Simulation summary

* HgWN2 in P6_3/mmc, hexagonal, (0001) surface: r2SCAN meta-GGA surface energy 0.2 J/m²
* Ca2NdTaO6 in P2_1, monoclinic: r2SCAN meta-GGA bulk modulus 141 GPa